DFT results

According to PET-OMAD-S (machine-learned potential), tetragonal Sn3C2Ge (I-4m2, No. 119) (+2% uniaxial deformation along [110]) has a mean atomic volume of 20 Å3/atom. At the r2SCAN level, tetragonal GaTaO4 (I41/amd, No. 141) shows a m_e* of 1.71 m0.